First-principles data

neutral F atom interacting with a neutral As atom in vacuum, lowest electronic state found, relative to the separate atoms | scalar-relativistic MP2 (remark: not checked against measurements) | interaction energy ΔE_int at 0.15 Å 9933.2 eV | interaction energy ΔE_int at 0.2 Å 5700.9 eV | interaction energy ΔE_int at 0.3 Å 2420.2 eV | interaction energy ΔE_int at 0.35 Å 1636.8 eV | interaction energy ΔE_int at 0.4 Å 1140.5 eV | interaction energy ΔE_int at 0.45 Å 817.4 eV